Calculated properties

1. rhombohedral perovskite lanthanum aluminate, substitutional Rh on the La site (Rh_La): DD-RSH-CAM r_min(Rh–O), charge state q = -3 2.42 Å, off-center displacement of Rh (charge state -3) 0.47 Å